Calculated properties

amorphous HfO2 with 6.7 OH per nm², reaction O-H* + ZnEt2 → O-ZnEt* + C2H6 (ZnEt2 = diethylzinc) at a full inhibitor layer of aniline (bound by aniline + OH* → C6H6N* + H2O; 4.2 per nm²), less one molecule per cell,, 1.19 nm² cell, gas at 10 Pa / transition-state theory on HSE06-D3(BJ)//r2SCAN+rVV10 (remark: not checked against measurements; one patch of a glass that a learned potential made; with estimated vibrations) / log10(net TOF / s⁻¹) at 150 °C, without competing reactions: 1.0 / log10(net TOF / s⁻¹) at 250 °C, without competing reactions: 0.6 / log10(net TOF / s⁻¹) at 350 °C, without competing reactions: 0.3